Computed values

At the SCAN level, Ta2AlC MAX phase (P63/mmc) (remark: the same as without the splitting, since it is a metal in SCAN) shows a frequency of the highest optical mode at Γ with LO–TO splitting of 672 cm^-1.
At the r²SCAN+rVV10 level, rock-salt thulium monotelluride (4f electrons treated as valence) (remark: the same as without the splitting, since it is a metal in r²SCAN+rVV10) shows a frequency of the highest optical mode at Γ with LO–TO splitting of 134 cm^-1. Experiment gives TmTe (Fm-3m) a zone-centre LO phonon of 146 cm⁻¹ (IR reflectivity).